Computed values

Mo₂NbSb in #131 by PET-MAD-S 1.6 (machine-learned potential) -> elastic stiffness c44 86.86 GPa, ν_VRH 0.268, longitudinal acoustic velocity (polycrystalline average) 5.795 km s⁻¹, aggregate shear-wave velocity VS 3.264 km s⁻¹, Debye temperature from elastic wave velocities 419.4 K
Ca₄BiTe₂Br in #139 by PET-OMat-S (machine-learned potential) -> elastic stiffness c44 15.71 GPa, ν_VRH 0.239, longitudinal acoustic velocity (polycrystalline average) 3.612 km s⁻¹, aggregate shear-wave velocity VS 2.115 km s⁻¹, Debye temperature from elastic wave velocities 218.2 K
BaCaIrGa in R3m by PET-OMAD-S (machine-learned potential) -> elastic stiffness c44 13.74 GPa, ν_VRH 0.339, longitudinal acoustic velocity (polycrystalline average) 3.357 km s⁻¹, aggregate shear-wave velocity VS 1.655 km s⁻¹, Debye temperature from elastic wave velocities 175.5 K
VMoF₆ in #148 by MACE-MPA-0 (machine-learned potential) -> elastic stiffness c44 49.80 GPa, ν_VRH 0.227, longitudinal acoustic velocity (polycrystalline average) 4.688 km s⁻¹, aggregate shear-wave velocity VS 2.786 km s⁻¹, Debye temperature from elastic wave velocities 378.1 K
CuCNSe in #186 by PET-OMat-S (machine-learned potential) -> elastic stiffness c44 9.61 GPa, ν_VRH 0.335, longitudinal acoustic velocity (polycrystalline average) 4.208 km s⁻¹, aggregate shear-wave velocity VS 2.098 km s⁻¹, Debye temperature from elastic wave velocities 257.3 K
La3SbBi2 in P-3m1 by MACE-MPA-0 (machine-learned potential) -> elastic stiffness c44 40.52 GPa, ν_VRH 0.237, longitudinal acoustic velocity (polycrystalline average) 3.505 km s⁻¹, aggregate shear-wave velocity VS 2.056 km s⁻¹, Debye temperature from elastic wave velocities 204.5 K
Co₄Pt₅ in #139 by MACE-MPA-0 (machine-learned potential) -> elastic stiffness c44 135.8 GPa, ν_VRH 0.320, longitudinal acoustic velocity (polycrystalline average) 4.829 km s⁻¹, aggregate shear-wave velocity VS 2.485 km s⁻¹, Debye temperature from elastic wave velocities 344.9 K
Hg₂Zn₃STe₄ in #160 by GGA-PBEsol -> elastic stiffness c44 17.07 GPa, ν_VRH 0.337, longitudinal acoustic velocity (polycrystalline average) 3.286 km s⁻¹, aggregate shear-wave velocity VS 1.631 km s⁻¹, Debye temperature from elastic wave velocities 178.1 K
In₄GaSb₃As₂ in #160 by PET-MAD-S 1.6 (machine-learned potential) -> elastic stiffness c44 20.04 GPa, ν_VRH 0.293, empirically estimated Vickers hardness 3.511 GPa, longitudinal acoustic velocity (polycrystalline average) 3.772 km s⁻¹, aggregate shear-wave velocity VS 2.040 km s⁻¹, Debye temperature from elastic wave velocities 215.7 K
CaVSb₂ in #160 by MACE-MPA-0 (machine-learned potential) (remark: doubtful: it relaxed to a cell whose proportions differ from the given one's by over 8%) -> elastic stiffness c44 29.57 GPa, ν_VRH 0.345, longitudinal acoustic velocity (polycrystalline average) 3.611 km s⁻¹, aggregate shear-wave velocity VS 1.756 km s⁻¹, Debye temperature from elastic wave velocities 197.5 K
ReNi₈ in #139 by MACE-MPA-0 (machine-learned potential) -> elastic stiffness c44 140.1 GPa, ν_VRH 0.297, longitudinal acoustic velocity (polycrystalline average) 5.916 km s⁻¹, aggregate shear-wave velocity VS 3.178 km s⁻¹, Debye temperature from elastic wave velocities 470.1 K
MgLu₂Zn in #225 by HISS -> elastic stiffness c44 56.88 GPa, ν_VRH 0.222, longitudinal acoustic velocity (polycrystalline average) 3.687 km s⁻¹, aggregate shear-wave velocity VS 2.203 km s⁻¹, Debye temperature from elastic wave velocities 253.0 K